DFT results

r2SCAN+rVV10 predicts that the (001) surface of Na4TlI5 (space group Immm) (11.5 Å film) has an ionisation energy of 5.13 eV. LDA gives Pd3VTi4 (110) (space group P4/mmm) (8.1-Å-thick slab) an electron work function of 3.95 eV. PBEsol predicts that zinc on the beryllium site (ZnBe) in BeCN2 (space group I-42d) (substituted fraction x = 1/12) has a ΔE_sub of 1.66 eV. r2SCAN+rVV10 gives vanadium on the indium site in InNb3 (space group Pm-3n) (substituted fraction x = 1/8) a ΔE_sub of -0.16 eV. r²SCAN gives AuIr2LuY2Mg3 (space group Amm2) a mass density of 8.963 g/cm^3, a mean nearest-neighbor separation of 2.816 Å, a cell length a of 4.023 Å, a lattice parameter b of 12.64 Å, a c of 7.337 Å and an average bond length from Y to its 11 closest atoms of 3.156 Å. r²SCAN gives a neutral Fr vacancy in Fr2NbSeBr5 (space group I4mm) (36-atom cell) a mean outward relaxation of the nearest neighbours around the defect of 0.008 Å and a maximum atomic displacement in the host lattice of 0.073 Å. PBEsol predicts that the (101) surface of Ru2IrSi3 (space group P4/mmm) (8.4 Å film) has a surface formation energy of 2.12 J/m2. HSE06 gives the (110) surface of RuPdGa2 (space group Fm-3m) (6.4 Å film) an electron work function of 4.72 eV. PBEsol gives CsZnAs (space group C2/m) (remark: doubtful) a directional harmonic mean hole mass ⟨1/mh*⟩⁻¹ of 0.285 m0. rev-vdW-DF2 predicts that Nb2Ti3 (001) (space group I4/mmm) (21.8-Å-thick slab) (remark: doubtful: it includes the strain energy of another functional's geometry) has a surface formation energy of 1.85 J/m2. r²SCAN predicts that Na substituting for Ti in Ti3Al (space group P63/mmc) (1 in 18) has a cell length a of 5.779 Å, a c of 4.675 Å, a mean distance between the dopant and its 12 nearest neighbours of 2.937 Å and a volumetric strain based on volume per atom of 2.060 %. PBEsol predicts that Cu substituting for Ru in hcp Ru (space group P63/mmc) (under +1.6% of biaxial strain in the (0001) plane, 2.78% Cu) has a cell length a of 2.732 Å, a c of 4.208 Å, a mean distance between the dopant and its 12 nearest neighbours of 2.699 Å and a volumetric strain based on volume per atom of -0.026 %.